compound	symmetry	method	atomic volume [A^3/atom]
PbSn	P4/mmm	WC	30